Computed values

r²SCAN+rVV10//rev-vdW-DF2 predicts that the reaction Co(Me-amd)2* → Co(CH3NC(CH2)NCH3)(Me-amd)* + H* on Si-terminated CoSi2(111) precovered with 8.1 Cl per nm² (1.49 nm² cell, Me-amd: N,N'-dimethylacetamidinate) (remark: the same calculation in rev-vdW-DF2 missed its lab check on clean surfaces' barriers; the surface itself rearranges; includes a transfer of charge that depends on the cell, and is probably overstated; may be bound too weakly, as this method favours another spin) has an activation barrier from the adsorbed reactant of 2.78 eV.

optB88-vdW//rev-vdW-DF2 gives the decomposition of surface-bound MoO2Br2 to surface-bound MoO2Br and Br on Mo(321) with 12.6 coadsorbed NH per nm² (in-plane cell area 1.11 nm²) (remark: the same calculation in rev-vdW-DF2 missed its lab check on clean surfaces' barriers; it may split as it lands; a ligand has nearly left the adsorbed molecule) an activation barrier from the adsorbed reactant of 0.10 eV.

rev-vdW-DF2 predicts that the reaction SiH3N(CH3)2* → N(CH3)2* + SiH3* on Si-terminated MnP-type RhSi(011) (axes b < a < c) precovered with 10.1 F per nm² (in-plane cell area 1.58 nm²) (remark: this method missed its lab check on clean surfaces' barriers; the surface itself rearranges; the layer rearranges into a lower form than its reference; it may split as it lands; the layer has a lower arrangement that the search missed; the barrier may be far too high, as the path may not begin at the reactant's lowest pose; counts from the reactant's rearranged layer; the top may be too high, as its layer is in a higher form than the reactant's; may include a further rebuilding of the surface; only an estimate, as no saddle converged; further bonds break past the saddle) has an activation barrier from the adsorbed reactant of 0.32 eV.

optB88-vdW//rev-vdW-DF2 predicts that the dissociation of adsorbed HCOOH into adsorbed CHOH and O on Ir(211) with 1.6 preadsorbed Cp ligands per nm² (in-plane cell area 1.82 nm²) (remark: the same calculation in rev-vdW-DF2 missed its lab check on clean surfaces' barriers) has an activation barrier from the adsorbed reactant of 0.59 eV and a reverse activation barrier from the separately adsorbed products of 1.22 eV.

optB88-vdW//rev-vdW-DF2 predicts that dissociation of adsorbed CHNH2 into adsorbed NH2 and CH on the Al-terminated (110) surface of D0₂₃ ZrAl3 (remark: the same calculation in rev-vdW-DF2 missed its lab check) has an activation barrier from the adsorbed reactant of 0.67 eV.

r²SCAN+rVV10//rev-vdW-DF2 gives the TiSi2(131) surface step SiBr3CH3(ad) → SiBr2CH3(ad) + Br(ad) (Strukturbericht C54, Si/Ti-terminated, cell edges a < b < c) (remark: the same calculation in rev-vdW-DF2 missed its lab check) an activation barrier from the adsorbed reactant of 0.15 eV and an energy of the transition state relative to the gas-phase reactant of -1.03 eV.

rev-vdW-DF2 gives the reaction Al(dmap)Cl* → AlCl* + dmap* on Al/Cu-terminated θ-CuAl2(101) (dmap: 1-dimethylamino-2-propoxide) (remark: this method missed its lab check) an activation barrier from the adsorbed reactant of 1.34 eV.

optB88-vdW//rev-vdW-DF2 predicts that the reaction Ni(acac)2* → Ni(CH3C(O)CHC(CH2)O)(acac)* + H* on Ni/Si-terminated NiSi(111) precovered with 3.9 CH3 per nm² (1.54 nm² cell, acac: acetylacetonate) (remark: the same calculation in rev-vdW-DF2 missed its lab check on clean surfaces' barriers) has an activation barrier from the adsorbed reactant of 1.17 eV.

RPBE//rev-vdW-DF2 predicts that NH3(ads) → NH2(ads) + H(ads) on acetylacetonate-covered Ru(10-15) (1.8 ligands/nm²) (1.69 nm² cell, acac: acetylacetonate) has an activation barrier from the adsorbed reactant of 1.26 eV and a reverse activation barrier from the separately adsorbed products of 1.38 eV.

rev-vdW-DF2 gives the reaction AlI* → Al* + I* on Al/Cu-terminated η2-CuAl(001) (axes b < c < a) (remark: this method missed its lab check) an activation barrier from the adsorbed reactant of 0.15 eV and an energy of the transition state relative to the gas-phase reactant of -1.96 eV.

RPBE//rev-vdW-DF2 predicts that the surface reaction SiHF3_ads → SiHF2_ads + F_ads on single-crystal Rh(100) (remark: it probably has a faster way to split; DFT didn't follow the whole path; the reactant is unbound in this method, so this means little) has an activation barrier from the adsorbed reactant of 1.08 eV.

RPBE//rev-vdW-DF2 predicts that the reaction Hf(N(CH3)2)2Cp(NH)* → Hf(N(CH3)2)2CpN* + H* on Hf/N-terminated HfN(100) has an activation barrier from the adsorbed reactant of 2.03 eV.

r²SCAN+rVV10//rev-vdW-DF2 predicts that the reaction Ni(dmap)2* → Ni(dmap)* + dmap* on Al/Ni-terminated NiAl(110) precovered with 11.0 H per nm² (1.64 nm² cell, dmap: 1-dimethylamino-2-propoxide) (remark: the same calculation in rev-vdW-DF2 missed its lab check on clean surfaces' barriers; the barrier may be far too high, as the path may not begin at the reactant's lowest pose; the saddle has no imaginary mode on a rigid slab; the surface itself rearranges; a lower path may have been missed; DFT didn't follow the whole path) has an activation barrier from the adsorbed reactant of 1.22 eV.

rev-vdW-DF2 predicts that the surface reaction CCNH_ads → CCN_ads + H_ads on single-crystal Pt(111) (remark: this method missed its lab check) has an activation barrier from the adsorbed reactant of 1.05 eV.

r²SCAN+rVV10//rev-vdW-DF2 gives H elimination from adsorbed SiH4 to adsorbed SiH3 on Si-terminated PtSi(011) (lattice axes b < a < c) carrying 15.8 preadsorbed Si/nm² (in-plane cell area 1.58 nm²) (remark: the same calculation in rev-vdW-DF2 missed its lab check on clean surfaces' barriers; the search may have missed a lower arrangement of the layer) an activation barrier from the adsorbed reactant of 0.53 eV, an energy of the transition state relative to the gas-phase reactant of 0.27 eV and an energy of the transition state less that on the clean surface, both relative to the gas of 0.21 eV.

optB88-vdW//rev-vdW-DF2 predicts that Cp abstraction from adsorbed AlH2Cp, giving adsorbed AlH2 and adsorbed Cp, on Al/Rh-terminated RhAl(110) (remark: the same calculation in rev-vdW-DF2 missed its lab check; an adsorbate's ring lies on the surface, and has nearly left its metal) has an activation barrier from the adsorbed reactant of 0.29 eV.

RPBE//rev-vdW-DF2 predicts that the surface reaction Si2H6(ads) → 2 SiH3(ads) on Si-terminated tetragonal MoSi2(112) with 6.5 Br per nm² coadsorbed (in-plane cell area 1.24 nm²) (remark: the surface itself rearranges; the layer has a lower arrangement that the search missed; DFT didn't follow the whole path; the reactant is unbound in this method, so this means little) has an activation barrier from the adsorbed reactant of 2.74 eV.

rev-vdW-DF2 predicts that the reaction Hf(MeCp)(CH3)* → Hf(MeCp)* + CH3* on Si-terminated HfSi(210) (axes b < c < a) (remark: this method missed its lab check) has an activation barrier from the adsorbed reactant of 1.41 eV.

RPBE//rev-vdW-DF2 gives the reaction Al(CH3CH(CH2)CH3)2(dmap)* → Al(CH3CH(CH2)CH3)2* + dmap* on Al-terminated Ni2Al3(10-11) (dmap: 1-dimethylamino-2-propoxide) an activation barrier from the adsorbed reactant of 0.57 eV and an energy of the transition state relative to the gas-phase reactant of 0.47 eV.

rev-vdW-DF2 predicts that the reaction SiH2Cl2* → SiHCl2* + H* on Si-terminated Mo3Si(110) precovered with 7.4 Br per nm² (1.35 nm² cell) (remark: this method missed its lab check on clean surfaces' barriers; the saddle has no imaginary mode on a rigid slab; the layer rearranges into a higher form than its reference, and a lower one may exist) has an activation barrier from the adsorbed reactant of 1.07 eV and an energy of the transition state relative to the gas-phase reactant of 0.76 eV.

r²SCAN+rVV10//rev-vdW-DF2 gives the Co(CO)3(NO)* → Co(CO)2(NO)* + CO* step on a mixed Al/Co-terminated CoAl(110) slab carrying 4.4 co-adsorbed H per nm² (in-plane cell area 0.91 nm²) (remark: the same calculation in rev-vdW-DF2 missed its lab check on clean surfaces' barriers; the slab's lower magnetic state isn't used) an activation barrier from the adsorbed reactant of 0.33 eV, an energy of the transition state relative to the gas-phase reactant of -3.08 eV and an energy of the transition state less that on the clean surface, both relative to the gas of 0.04 eV.

RPBE//rev-vdW-DF2 predicts that splitting of chemisorbed SiHBr2 into adsorbed SiHBr and a bromine adatom on Si-terminated Mo5Si3(110) has an activation barrier from the adsorbed reactant of 0.86 eV.

r²SCAN+rVV10//rev-vdW-DF2 predicts that the reaction SiH2F* → SiHF* + H* on Si-terminated ZrSi2(021) (axes c < a < b) (remark: the same calculation in rev-vdW-DF2 missed its lab check) has an activation barrier from the adsorbed reactant of 0.54 eV.

RPBE//rev-vdW-DF2 predicts that the elementary step SiHCl3* → SiHCl2* + Cl* on the Si termination of NbSi2(10-12) at 6.5 nm⁻² Br precoverage (in-plane cell area 1.53 nm²) (remark: the surface itself rearranges; the layer rearranges into a higher form than its reference, and a lower one may exist; the reactant is unbound in this method, so this means little) has an activation barrier from the adsorbed reactant of 3.69 eV.

RPBE//rev-vdW-DF2 predicts that the reaction CHCCCH* → CHCCC* + H* on Al/Ru-terminated RuAl(110) has an activation barrier from the adsorbed reactant of 0.92 eV and an energy of the transition state relative to the gas-phase reactant of -2.05 eV.

rev-vdW-DF2 gives the reaction Sc(CH3NCH2)* → Sc* + CH3NCH2* on Sc/Si-terminated ScSi(010) (axes c < a < b) (remark: this method missed its lab check) an activation barrier from the adsorbed reactant of 1.85 eV.

optB88-vdW//rev-vdW-DF2 gives Mo(NH2)(PF3)4* dissociation to Mo(NH)(PF3)4* and H* on the Mo/N termination of β-Mo2N(001) (remark: the same calculation in rev-vdW-DF2 missed its lab check) an activation barrier from the adsorbed reactant of 1.21 eV.

rev-vdW-DF2 gives Br loss from WBr5* to give WBr4* and Br* on the Si-terminated (112) facet of tetragonal-phase WSi2 already carrying 6.4 Cl adatoms per nm² (in-plane cell area 1.24 nm²) (remark: this method missed its lab check on clean surfaces' barriers; the surface itself rearranges; the layer rearranges into a higher form than its reference, and a lower one may exist; the layer has a lower arrangement that the search missed; may include a further rebuilding of the surface) an activation barrier from the adsorbed reactant of 0.19 eV.

r²SCAN+rVV10//rev-vdW-DF2 gives the reaction Co(tmeda)Cl2* → Co(tmeda)Cl* + Cl* on Co/Si-terminated CoSi(100) precovered with 10.2 H per nm² (1.56 nm² cell, tmeda: tetramethylethylenediamine) (remark: the same calculation in rev-vdW-DF2 missed its lab check on clean surfaces' barriers; the energy of spin polarization is rev-vdW-DF2's; the slab's lower magnetic state isn't used; may be off by tenths of an eV, from the treatment of spin) an activation barrier from the adsorbed reactant of 0.20 eV.

RPBE//rev-vdW-DF2 gives the SiHCl3* → SiHCl2* + Cl* step on Si-terminated NiSi2(111) at a CO precoverage of 7.8 nm⁻² (in-plane cell area 1.15 nm²) (remark: the surface itself rearranges; the layer rearranges into a lower form than its reference; the layer has a lower arrangement that the search missed; counts from the reactant's rearranged layer; the top may be too high, as its layer is in a higher form than the reactant's; the layer is metastable; the barrier may be too low, as DFT didn't follow the whole path; the reactant is unbound in this method, so this means little) an activation barrier from the adsorbed reactant of 1.01 eV.

rev-vdW-DF2 gives the dissociation step Ti(CH3)Cl3(a) → TiCl3(a) + CH3(a) on the Al-terminated Al3Ti(110) slab with extra Al preadsorbed at an areal density of 17.1 nm⁻² (in-plane cell area 1.4 nm²) (remark: this method missed its lab check on clean surfaces' barriers; the path may rise further; only an estimate, as no saddle converged) an activation barrier from the adsorbed reactant of 0.14 eV and an energy of the transition state relative to the gas-phase reactant of -0.33 eV.